- (110)-oriented β′-CuZn surface, 12.5 Å slab: GGA-PBE surface energy per unit area 1.11 J/m2
- tetragonal CsRbAgBiBr6 (P4mm, #99): PET-OMAD-S (machine-learned potential) highest zone-center phonon frequency of the computed cell 151.1 cm^-1
- trigonal Ga3PAsSb (P3m1, #156), neutral As vacancy (VAs), 24-atom simulation cell: GGA-PBE mean radial displacement of the defect's first coordination shell (positive outward) -0.193 Å, maximum atomic displacement in the host lattice 0.507 Å
- FeCo2Ni3 (P4mm), (110) surface, 6.9 Å film: GGA-PBEsol work function 4.83 eV
- tetragonal WReO6 (P4/mmm, #123), neutral H at an interstitial site (H_i), 32-atom cell, μ_i = μ_i(pure element): PET-OMAD-S (machine-learned potential) formation energy E_f 1.57 eV
- TaTi3Si4 (Pmmm), Zr substituting for Ti (site 2 of 3), 16.7% Zr: rSCAN density of states N(E) averaged over approximately E_F ± 0.4 eV 0.529 states/eV per atom
- (100)-oriented matlockite-type SrFBr surface (P4/nmm, #129), 10.4 Å slab: rVV10 (remark: doubtful: it includes the strain energy of another functional's geometry) surface energy per unit area 0.63 J/m2
- NaPtInPb (F-43m): LDA computed band gap 0.00 eV